Within DFT-PBEsol, tungsten as a solute on the (111) face of cubic copper (space group No. 225) (tungsten adatom in a threefold fcc hollow of the terrace, coverage of one atom per 7.6 Å of step, on unreconstructed vicinal (332) with terraces of width 11.7 Å and close-packed B steps exposing triangular microfacets) is found to have a vertical distance above the unrelaxed terrace plane of 1.79 Å and a d$_{min}$(W-Cu) of 2.41 Å.